Q: What does DFT (r2SCAN) give for tetragonal CoIrSc<sub>2</sub> (P4/mmm, no. 123) (P4/mmm ordered phase, 33% dissimilar pairs) (remark: doubtful: it includes the strain energy of another functional's geometry)?
A: The configurational energy relative to the ordered P4/mmm structure containing 67% unlike pairs is 9.715 meV atom⁻¹.